At the r2SCAN level, a neutral Al vacancy (next to 4 Sb) in Ga5Al3As2Sb6 (Pm) (32-atom cell) shows a calculated highest occupied to lowest unoccupied eigenvalue gap of 0.000 eV.
At the HSE06 level, a neutral H interstitial in Rb2NaScBr6 (I4/m) (30-atom cell) shows a calculated max. energy gap near EF of 3.719 eV, a calculated highest occupied to lowest unoccupied eigenvalue gap of 3.719 eV, a cell spin magnetic moment of 1 μB and a highest spin moment of any atom of 0.753 μB.
According to HSE12s, a (100)-oriented SbTeSe surface (C2/m) (6.3 Å thick) has a work function of 5.59 eV.
At the GAM level, a (010)-oriented In₃GaPSb₃ surface (Cm) (11.1 Å thick) (remark: doubtful: it includes the strain energy of another functional's geometry) shows an E_surf of 0.33 J/m².
At the rMS-RPBEl level, Ca₂W₂N₅ (calcium tungsten nitride) (C2/m) shows a density of states N(E) averaged over approximately EF ± 0.2 eV of 0.173 states/eV per atom.
At the r2SCAN+D3(BJ) level, a gallium dopant on a tungsten site in NbW₂MoS₈ (niobium tungsten molybdenum sulfide) (Imm2) (substituted fraction x = 1/4) shows a substitution energy of 4.45 eV.
According to PET-OMat-S+D3(BJ) (machine-learned potential), a bismuth dopant on a selenium site (next to 3 Cd and 1 Ga) in AgCd₂GaS₂Se₂ (Cm) (substituted fraction x = 1/8) has a substitution energy of 2.27 eV.
According to optPBE-vdW, Mn₈FeNi₃As₄ (manganese iron nickel arsenide) (P4̄3m) has a calculated band gap of 0.00 eV.